formula	symmetry	method	remark	result	experiment
BaPtNi	Imma	r2SCAN	-	lattice constant a 5.496 Å; lattice constant b 5.614 Å; lattice constant c 7.628 Å; density 11.04 g/cm³; mean distance to the nearest neighbour 2.876 Å; mean distance from Ba to its 16 nearest neighbours 3.262 Å	-
Hg5Se4Te	R-3m	r2SCAN+rVV10	doubtful	density of states within about 0.2 eV of the Fermi level 0.398 states/eV per atom	-
SrFe2O6	P-31m	PBEsol	not the ground state	shear modulus (Hill average) 47.67 GPa; Young's modulus (Hill average) 125.5 GPa; elastic constant C11 217.5 GPa; elastic constant C12 97.61 GPa; elastic constant C13 71.58 GPa; elastic constant C33 140.2 GPa	-
BeSeO4	I-4	PBEsol	-	long-wavelength refractive index (mean over directions) 1.681; birefringence (extraordinary less ordinary index) 0.030	BeSeO4 (phase not stated): refractive index = 1.542 (at 589 nm, only one index listed)